Calculated properties

[ωB97X-D3(BJ)] the transition state of the gas-phase oxidative addition Ru(cod)(CO)2 + H2O → RuH(cod)(OH)(CO)2, singlet path; cod: 1,5-cyclooctadiene: length of the breaking O–H bond = 1.42 angstrom, MBO(O–H) for the breaking bond = 0.29, length of the forming Ru–O bond = 2.14 angstrom, Mayer bond order of the incipient Ru···O bond = 0.56, length of the forming Ru–H bond = 1.65 angstrom, Mayer bond order of the incipient Ru···H bond = 0.56
[ωB97X-D3(BJ)] reactant complex of the gas-phase oxidative addition Ir(hfac)(CO) + H2O → IrH(hfac)(OH)(CO), singlet; hfac: hexafluoroacetylacetonate: d(O–H) for the bond broken by the reaction = 0.97 angstrom, O-H MBO (bond broken on reaction) = 0.95, Ir–O separation for the bond created by the reaction = 2.12 angstrom, Mayer bond order (MBO) of the Ir–O bond created during the reaction = 0.44, Ir–H separation for the bond created by the reaction = 2.54 angstrom, Mayer bond order (MBO) of the Ir–H bond created during the reaction = 0.00
[ωB97X-D3(BJ)] abstraction W(CH3)6(g) + O(g) → W(CH2)(CH3)5(g) + OH(g): O-H distance (new bond, second product) = 0.98 angstrom, O-H Mayer BO (bond formed, product 2) = 0.99, Hirshfeld charge of the oxygen atom in the second product = -0.17 e